Calculated properties

At the r²SCAN level, AsMo₂P₃ (Cm, monoclinic) shows a reflectance at 450 nm of 48 %, a reflectance at 550 nm of 48 %, a reflectance at 633 nm of 48 % and a reflectance at 650 nm of 47 %. According to r2SCAN+rVV10, C₁₄H₁₁N₃O₅ (P1̄, triclinic) has a mean atomic volume of 10.1 Å^3/atom.